DFT results

r²SCAN run on Ru₆Ag₆CuNi₃ in Fmm2 finished: mean atomic volume = 14.2 Å3/atom